Simulation summary

At the r²SCAN+rVV10 level, a slab model of the tetragonal HfO<sub>2</sub> (100) surface (P42/nmc, free-standing, 10 cation layers) (indexed on a 3.6 × 3.6 × 5.2 Å cell, bare) (remark: not checked against measurements) shows an energy of the crystal that it was cut from relative to the bulk monoclinic (P21/c) phase of 127.8 meV per cation.
According to r²SCAN+rVV10, a Pca2_1 ZrO<sub>2</sub> (111) slab in vacuum (8 cation layers) (polar axis c, with 4 × (O replaced by 2 F) on each face per 46 Å² cell) (remark: not checked against measurements) has an energy of the crystal that it was cut from relative to the bulk monoclinic (P21/c) phase of 34.8 meV per cation, a vacuum level at the polarization's positive face minus that at its negative face of -1.90 eV and a change in ionisation energy from the bare film (from the bulk band edge, mean of both faces) of 1.38 eV.
According to r²SCAN on r²SCAN+rVV10 geometries, a free-standing (101) film of 8 cation layers cut from polar orthorhombic (Pca21) Hf0.5Zr0.5O2 (polar axis c, Hf and Zr in alternate planes, with 5 H2O taken up on each face per 37 Å² cell) (remark: not checked against measurements) has an energy of the crystal that it was cut from relative to the bulk monoclinic (P21/c) phase of 54.6 meV per cation.